{"compound": "bare amorphous InGaZnO4", "system": "surface In atom (bonded to 4 O, and to Cl of the adsorbate; 1.1 Å below the adsorbate-free surface's top heavy atom) beside intact adsorbed AlCl3, coverage 0.86 per nm²", "method": "r2SCAN ΔSCF on r2SCAN+rVV10 geometries", "remark": "its lab check passed, but had no case like this; one small patch, and a learned potential made the glass", "core-level In 3d5/2 binding-energy shift (relative to the substrate's own line) [eV]": 0.14, "initial-state part of the In 3d5/2 shift (relative to the substrate's own line) [eV]": 0.02, "final-state (screening) part of the In 3d5/2 shift (relative to the substrate's own line) [eV]": 0.12}